Calculated properties

[PBE+D3(BJ)] ordered W0.25Mo0.75SSe [#156], +1% (0001) biaxial strain: conduction-band effective mass = 0.60 mₑ
[PBE+D3(BJ)] Sn5ZnO6 [#25], -1% [010] uniaxial strain: conduction-band effective mass = 0.48 mₑ
[GGA-PBE] ordered In0.5GaAl0.5O3 [#146], ε_biax = -1.5% in the (0001) plane, all other strains zero: conduction-band effective mass = 0.25 mₑ
[GGA-PBEsol] AgBP2S6, sheet: conduction-band effective mass = 0.68 mₑ
[r²SCAN+rVV10] hübnerite (MnWO4), +3% (100) biaxial strain (remark: doubtful): conduction-band effective mass = 2.28 mₑ
[GGA-PBE] CdZnPbGeO6 [#146], with the lattice vectors of CdZnSnGeO6: conduction-band effective mass = 0.16 mₑ
[GGA-PBEsol] LiMnO2 [#70] (remark: doubtful): conduction-band effective mass = 1.73 mₑ
[GGA-PBE] ordered Al0.25Ga0.75N [#156], -0.75% [11-20] uniaxial strain: conduction-band effective mass = 0.21 mₑ
[LDA] Cd5Zn5S2Te8 [Cm], +1% biaxial strain in the (100) plane (remark: doubtful: the gap is so narrow that the bands may be inverted): conduction-band effective mass = 0.07 mₑ
[r²SCAN] ordered Zr0.5Ti2.5N2O3 [#8]: conduction-band effective mass = 1.37 mₑ
[GGA-PBE] Be3CdS2Se2 [R3m]: conduction-band effective mass = 0.37 mₑ
[LDA] KYInTaO6 [#99]: conduction-band effective mass = 0.41 mₑ